Simulation summary

| crystal | symmetry | method | remark | net spin moment [μB per atom] |
|---|---|---|---|---|
| ScMnInBi3 | R3m, #160 | r2SCAN+rVV10 | - | 0.7 |
| Al5O3N3 | Pmm2 | r²SCAN | - | 0.0 |
| YSc4N5 | R-3m | r²SCAN | - | 0.0 |
| bixbyite titanium sesquioxide | Ia-3, #206 | r2SCANh | - | 0.4 |
| BePtSe3 | Pm, #6 | r2SCAN+rVV10 | - | 0.0 |
| Bi2CoSnO6 | C2/c, #15 | r2SCAN+U+rVV10 | - | 0.0 |
| Mg2IrO4 | Pna2_1, #33 | r²SCAN | - | 0.0 |
| TiCrSi2 | P4/mmm, #123 | r²SCAN | the magnetic order is undecided | 0.5 |